Calculated properties

fluorinated β-Ga2O3(010) with 11.6×10¹⁴ F/cm², ligand transfer F* + SOCl2 → Cl* + SOFCl, which hands Cl to a top Ga atom (originally bonded to 3 F and 2 O), simulation cell with a 1.37 nm² cross-section parallel to the surface; r2SCAN+rVV10 (remark: the surface is metastable, as it has a lower form); zero-point correction to the adsorption energy before reaction: 0.04 eV; zero-point vibrational energy correction to the overall reaction energy, separated reactants to separated products: 0.01 eV
H-terminated Si(100)-(2×1) (one H per dimer atom), etch step (*Si)2(*SiH)SiH + H2O2(g) → (*Si)2SiH(OH) + *SiH(OH) (H2O2 breaking the Si-Si dimer bond; biaxially strained by -2%), computational cell spanning 1.14 nm² in the surface plane; r2SCAN+rVV10; ZPE correction to the reactant adsorption energy: 0.03 eV; zero-point energy correction to the reaction energy relative to the separated reactants: 0.08 eV